Computed values

DFT (r2SCAN) predicts that Al$_2$Cd$_3$S$_5$Se in R3, No. 146 has a heat of formation of -0.98 eV/atom. WC predicts that Al$_6$Ba$_4$O$_{12}$S in I$\bar{4}$3m, No. 217 (remark: doubtful: it includes the strain energy of another functional's geometry) has a heat of formation of -2.97 eV/atom. rev-vdW-DF2 predicts that PtSn$_2$HfSe$_8$ in P3m1, No. 156 has a heat of formation of -0.59 eV/atom. revTPSS predicts that VO in P63mc has a heat of formation of -1.63 eV/atom. When VO (cubic, Fm-3m) is measured, the formation enthalpy is -432 kJ/mol. rev-vdW-DF2 predicts that Ge2SnS3Se3 in P3m1 has a heat of formation of -0.28 eV/atom. SevenNet-l3i5 (machine-learned potential) predicts that Pb$_2$HgBa$_4$ in R$\bar{3}$m, No. 166 has a heat of formation of -0.59 eV/atom. PET-OMAD-S (machine-learned potential) predicts that PtMoTe$_4$ in P$\bar{6}$m2, No. 187 (remark: doubtful: it includes the strain energy of another functional's geometry) has a heat of formation of -0.11 eV/atom. SevenNet-0 (machine-learned potential) gives ordered Cd$_{0.125}$Mg$_{0.875}$S$_{0.625}$Se$_{0.375}$ in P3m1, No. 156 a heat of formation of -1.25 eV/atom. DFT (LDA) predicts that IrPbF$_6$ in R$\bar{3}$, No. 148 (remark: doubtful: it includes the strain energy of another functional's geometry) has a heat of formation of -2.04 eV/atom. optB88-vdW gives Sb$_2$S$_2$Se in R$\bar{3}$m, No. 166 (remark: doubtful: it includes the strain energy of another functional's geometry) a heat of formation of -0.30 eV/atom. PET-MAD-S 1.6 (machine-learned potential) predicts that La₂NTeF in C2/m has a heat of formation of -2.61 eV/atom. RPA@r²SCAN gives CuPdSc$_2$ in Fm$\bar{3}$m, No. 225 a heat of formation of -0.60 eV/atom. RPA@r²SCAN gives ScIn2AlN4 in I4/mmm a heat of formation of -0.67 eV/atom. hybrid DFT (HSE06) gives LiMgP in P4/nmm, No. 129 a heat of formation of -0.77 eV/atom. DFT (r2SCAN) gives Rh8Ge in I4/mmm (remark: doubtful: it includes the strain energy of another functional's geometry) a heat of formation of -0.05 eV/atom. optB88-vdW predicts that Ga$_2$AgLaMg in I$\bar{4}$m2, No. 119 has a heat of formation of -0.47 eV/atom.